With PBEsol+DMFT, we obtain for L10 AlMn a highest long-lived on-site d-electron moment in the paramagnetic (PM) phase of 2.498 μB and a largest instantaneous d-electron local moment of 2.921 μB.
With PET-MAD-S 1.6 (machine-learned potential), we obtain for tetragonal InAg₂BaSe₄ (I4̄2m) a bulk modulus of 44 GPa.
With r²SCAN, we obtain for a rhombohedral Zn₂CuRu(112̄0) slab (R3̄m) (d_slab = 13.4 Å) a mean nearest-neighbour (NN) spacing of 2.531 Å, a geometric slab thickness excluding atomic radii of 12.11 Å and a minimum nearest-neighbour distance of 2.391 Å.
Calculations on the (11-20) surface of Sb4Te3 (R-3m) (10.8 Å film) with HSE yield an E_vac − EF of 4.69 eV.
Calculations on a thin film exposing the (001) face of TiZrSi (~7 Å thick, indexed on the ordered crystal's axes, outermost Zr replaced by Hf) with DFT-LDA yield an electronic density of states near the Fermi level (within about 0.2 eV) of 1.027 states/eV per atom.
With DFT-LDA, we obtain for the (001) surface of LiO (Pnma) (12.3 Å film) an electron affinity (EA) of 2.69 eV.
With r²SCAN, we obtain for a tetragonal Cu₂RhMg₃(110) slab (P4/mmm) (d_slab = 8.9 Å) a mean nearest-neighbour (NN) spacing of 2.622 Å, a geometric slab thickness excluding atomic radii of 7.072 Å and a minimum nearest-neighbour distance of 2.568 Å.
With HSE12, we obtain for a 2D slab of monoclinic Hf₂STe₃ (C2/m) (1L) an ionization potential (IP) of 5.08 eV.
Calculations on an Al_{Co} center in orthorhombic CoHfSi (Pnma) (dopant: Al, 25%) with TASK yield an electronic density of states near the Fermi level (within about 0.4 eV) of 0.461 states/eV per atom.
With r²SCAN, we obtain for a Pᵢ⁰ center in tetragonal Al₂Ga₅PAs₆ (I4̄m2) (28-atom simulation cell) (remark: doubtful: the moment doesn't fit the electron count, so bands are partly filled on this k-mesh) a total spin moment ms of the cell of 0.622 μB and a highest spin moment of any atom of 0.109 μB.
With LAK, we obtain for a 2D slab of monoclinic HfTeSe₄ (P2/m) (2-layer slab) an electron affinity (EA) of 4.47 eV.
Calculations on a tetragonal AlPdMg₄(100) slab (I422) (d_slab = 6.7 Å) with r²SCAN+rVV10 yield a calculated bandgap energy of 0.00 eV.
With PBEsol+DMFT, we obtain for a Fe_{Mn} center in tetragonal Al₈Mn₄Y (I4/mmm) (dopant: Fe, 12.5%) a highest long-lived on-site d-electron moment in the paramagnetic (PM) phase of 2.150 μB and a largest instantaneous d-electron local moment of 2.722 μB.
Calculations on a trigonal Ag₃Pd₂Mg₄(101̄0) slab (P3̄m1) (d_slab = 11.7 Å) with r²SCAN yield a surface energy of 1.20 J m⁻².
Calculations on monoclinic BiPbO₂Cl (P2₁/m) with HSE yield a lattice constant a of 5.648 Å, a lattice constant b of 5.581 Å and a unit-cell parameter c of 6.904 Å.
With PET-OMat-S (machine-learned potential), we obtain for a Ni_{Ga}⁰ center in trigonal GaNi₃LaB (P3̄1m) (supercell size: 36 atoms, reference: pure elements) an E_f of 0.35 eV.